Computed values

A neutral Pd vacancy (next to 2 Pd) in Sr3Pd3Si (P-1) (28-atom cell) was studied in r2SCAN, where its average DOS within approximately ±0.4 eV of the Fermi level equals 0.475 states/eV per atom.
Within vdW-DF2, a neutral platinum vacancy defect in Mg4IrPtSi2 (P-6m2) (simulation box of 32 atoms) is found to have an average DOS within approximately ±0.4 eV of the Fermi level of 0.219 states/eV per atom.
TiNb3Co7Cu (R3m) was studied in optPBE-vdW, where its average DOS within approximately ±0.4 eV of the Fermi level equals 1.404 states/eV per atom.
Sc2RhPd (P4/mmm) was studied in HSE06, where its average DOS within approximately ±0.4 eV of the Fermi level equals 0.420 states/eV per atom.